Computed values

ZrRuN2 (space group R-3m, No. 166), (11-20) surface, film thickness 4.9 Å by rev-vdW-DF2 (remark: doubtful: it includes the strain energy of another functional's geometry) → E_surf 3.25 J m-2
Nb2BP (space group P63/mmc, No. 194), (11-20) surface, film thickness 5.0 Å by PBE → E_surf 2.78 J m-2
SrAs2O6 (space group P-31m, No. 162), (11-20) surface, film thickness 9.8 Å by PBE (remark: doubtful: it includes the strain energy of another functional's geometry) → E_surf 0.74 J m-2
cubic ZrN, (001) surface, film thickness 9.2 Å by MACE-MPA-0 (machine-learned potential) → E_surf 1.38 J m-2